Simulation summary

Sr2Cu3O5 (Cmmm), point defect Br(O) (site 1 of 3), x_Br = 10% by LDA → density of states N(E) averaged over approximately EF ± 0.4 eV 0.238 states/eV per atom
ordered Sn0.1875Ge0.0625Si0.75 (Cm), point defect V(Sn)⁰ (next to 3 Si and 1 Sn), cell size N_atoms = 32 by MS-B86bl → density of states N(E) averaged over approximately EF ± 0.4 eV 0.131 states/eV per atom
TiV8Mo3 (P3m1) by HSE → density of states N(E) averaged over approximately EF ± 0.4 eV 0.447 states/eV per atom
protactinium diphosphide (P4/nmm), point defect W(Pa), 1 of 8 replaced by r²SCAN → density of states N(E) averaged over approximately EF ± 0.4 eV 0.750 states/eV per atom